Simulation summary

NH on hydroxylated α-cristobalite SiO2(101) with 4.9 Q3 silanols per nm², coverage 0.61 per nm², reacted: NH2 (with H from the surface, on O) | rev-vdW-DF2//r²SCAN+rVV10 (remark: the same calculation in r2SCAN+rVV10 missed its lab check; other products may be lower) | adsorption energy with surface reaction, referenced to the gas-phase molecule (exothermic negative): -2.25 eV